Simulation summary

Compound; System; Method; Remark; Formation energy from bulk rutile (P42/mnm) and free HF molecules at 0 K [meV per cation]; E_bulk(parent crystal) − E_bulk(rutile, P42/mnm) [meV per cation]
freestanding anatase (I41/amd) TiO₂ (001) slab with 6 cation layers; 2×2 in-plane cell, uptake of 3 HF per face per 57 Å²; one-shot HSE06 on r²SCAN+rVV10 orbitals and geometries; "not checked against measurements; these methods wrongly put other TiO2 phases below rutile"; -172.0; -90.5